4H-CSi, carbon-site boron, quasi-cubic C site, spin moment 1 μB in charge state 0 and 0 μB in charge state -1 by DD-r2SCAN + one-dimensional multiphonon theory with HSE06 coupling (remark: the carrier changes its orbital on the way; from an extrapolated curve; near or past the s-wave limit, so it only shows fast capture; such values missed their lab check badly, and real capture can be far faster) => hole capture cross section by direct multiphonon emission at 300 K for the defect in charge state -1 1.7e-13 cm²
CH<sub>3</sub>C(C)CH<sub>2</sub>* + O* → CH<sub>3</sub>C(C)CH* + OH* on Mo(110) by RPBE//rev-vdW-DF2 => activation energy relative to the separately adsorbed reactants 1.30 eV
gas-phase dipolar dissociation e⁻ + HfCl<sub>4</sub>(AsH<sub>3</sub>) → HfCl<sub>4</sub>⁻ + AsH<sub>3</sub>⁺ + e⁻ by ωB97M-V//ωB97X-D3(BJ) (remark: not checked against measurements) => 0 K thermochemical limit for the reaction 8.81 eV
Ni adatom on Al/Ni-terminated D513 Ni2Al3(01-11), non-reconstructed surface, lowest-γ termination by PBEsol + transition-state theory with r2SCAN vibrations (remark: the same calculation in r2SCAN missed its lab check on pure metals' adatoms; a lower form of the defect may exist; this ideal face wouldn't be stable in equilibrium) => lg D<sub>defect</sub> (D in cm²/s, 300 °C, ⊥ [100]) -17.3, log10 of the surface mass-transport diffusivity δD (cm³/s) at 100 °C across [100], stoichiometric crystal -52.1, log10 of the surface mass-transport diffusivity δD (cm³/s) at 300 °C across [100], stoichiometric crystal -36.9, log10 of the surface mass-transport diffusivity δD (cm³/s) at 400 °C across [100], stoichiometric crystal -32.7
SiOCH, modeled as methylated amorphous SiO<sub>2</sub> with 2.8 Si-CH<sub>3</sub> and 1.4 OH per nm², H2 adsorbed on a full inhibitor layer of (dimethylamino)trimethylsilane (bound by SiMe3(NMe2) + H* → SiC3H9* + C2H7N; 0.7 per nm²), surface cell area 1.45 nm² by HSE06-D3(BJ)//r2SCAN+rVV10 (remark: r2SCAN+rVV10 missed its lab check on layers' densities and losses; one patch of a glass that a learned potential made; the slab may have a lower form) => molecular ΔE<sub>ads</sub> (negative for binding) -0.05 eV
aqueous reaction Si(OH)F<sub>2</sub>-NHSiH<sub>3</sub> + F⁻ (Si–N cleavage, SiN_x cluster model), with 3 extra explicit water molecules and 1 M etchant, via an associative route other than the lowest route identified by ωB97M-V/SMD//B3LYP-D4 (remark: this method missed its lab check; ωB97M-V's Si-N barriers are far below those from measured etch rates) => activation free energy at 25 °C (largest rise from the reactants or any earlier minimum) 67.8 kJ mol⁻¹
substitutional Si on Ni sites at the (011) twin boundary of MnP-type NiSi, distance to GB plane 3.1 Å, Ni substituted, Γ = 1/0.66 nm⁻² (antisite atoms) by DFT (r2SCAN) (remark: not checked against measurements) => energy change on moving the solute from a substitutional site in bulk NiSi to the segregation site -0.14 eV
borosilicate glass with four B to 15 Si (modelled as Si30B8O72), reaction B-O + NH3 → B-NH2 + H-O of one molecule with one B-O bond, at one 1.36 Å bond picked for a low transition state, with the attacked B bonded to 3 O, and the leaving O to 1 B and 1 Si at an angle of 141° to the bond, before the molecule comes by r2SCAN+rVV10 (remark: the glass is a bond-switching model) => attacked-B Bader charge 2.43 e, AIM charge on the departing oxygen atom -1.63 e
third transition state in the aqueous cleavage of the Si-O bond of SiF3-OGe(OH)3 (a cluster model of SiGe's oxide) by HF, 3 further explicit waters, etchant at 1 mol/L, associative path; at this point: H transfer by ωB97M-V/SMD//B3LYP-D4 => Wiberg index of the scissile Si–O bond to the leaving group 0.45, intrinsic atomic orbital partial charge on the central silicon atom 2.00 e, q<sub>IAO</sub>(leaving O) -0.86 e
antiparallel bilayer of PtSe2 on GaSe midway between AbbA BaC and AbbA CbA stacking, site order bottom to top, uppercase = anion, coherently strained layers by HSE06-D3(BJ) on r2SCAN+rVV10 geometries (remark: not checked against measurements) => potential step (top vacuum minus bottom vacuum) -105.9 mV
reaction MoF<sub>2</sub>(NH<sub>2</sub>)(g) + e⁻ → MoF<sub>2</sub>(g) + NH<sub>2</sub>⁺(g) + 2e⁻ by r2SCAN-D4//ωB97X-D3(BJ) (remark: not checked against measurements) => 0 K thermochemical limit for the reaction 14.74 eV
MoF<sub>6</sub> adsorbed on the clean β-Mo<sub>2</sub>N(001) surface, molecularly adsorbed at 0.69 per nm² by r2SCAN+rVV10 (remark: partly dissociated, with a bond stretched by over 18%; the surface is metastable, as it has a lower form) => min d(Mo–Mo) (adsorbate–substrate) 2.60 Å, minimum Mo-N distance between adsorbate Mo and surface N 2.13 Å, minimum F-Mo distance between adsorbate F and surface Mo 2.08 Å, maximum adsorption-induced Mo–F bond length change 0.352 Å
wurtzite-type GaN with beryllium substituted on 12.5% and hafnium on 12.5% of the cation sites, zero pressure, one Ga<sub>36</sub>Be<sub>6</sub>Hf<sub>6</sub>N<sub>48</sub> SQS, single-domain state by DFT-PBEsol (remark: not checked against measurements) => e33 1.83 C m⁻², e31 -0.59 C m⁻², e15 -0.23 C m⁻², e<sub>31</sub>,f -1.37 C m⁻²
NbRh [Pmma], monocrystalline, zero surface specularity, mean over crystallographic orientations by PBEsol + a Boltzmann size-effect model (remark: not checked against measurements; its bulk resistivity comes from a calculation that missed its lab check; the lattice has imaginary phonons at 295 K in one or more functionals) => 295 K resistivity of a 5 nm-thick film 44.4 uOhm cm, 295 K resistivity of a 10 nm-thick film 39.6 uOhm cm, 295 K resistivity of a 20 nm-thick film 37.4 uOhm cm, 295 K resistivity of a 50 nm-thick film 36.1 uOhm cm
a-SiO<sub>2</sub>/1L-MoS<sub>2</sub> heterostructure, O atom (bonded to 1 Si at 1.54 Å; 0.0 Å from the defect's centre; 0.7 Å into the amorphous SiO2 from the interface) at an O dangling bond (backed by one Si) (charge -1; 0.7 Å into the amorphous SiO2 from the interface) in a stack by HSE06 ΔSCF on HSE06+D3(BJ) geometries (remark: atoms' shifts narrowly missed their lab check; one small model of the interface) => O 1s chemical shift from the average binding energy in the bulk-like region of the amorphous SiO<sub>2</sub> in the absence of the defect -5.29 eV
unsupported (101) nanosheet comprising 3 cationic layers of t-Hf<sub>0.5</sub>Zr<sub>0.5</sub>O<sub>2</sub> (P42/nmc), indexed using lattice parameters 3.6, 3.6 and 5.2 Å, alternating planes of hafnium and zirconium, uptake of 4 H<sub>2</sub>O per 45 Å² cell on each face by one-shot HSE06 on r2SCAN+rVV10 orbitals and geometries (remark: not checked against measurements; it may have no barrier to the lower form; only metastable) => E<sub>rel</sub> w.r.t. monoclinic P21/c bulk and H<sub>2</sub>O(g) at 0 K 37.1 meV per cation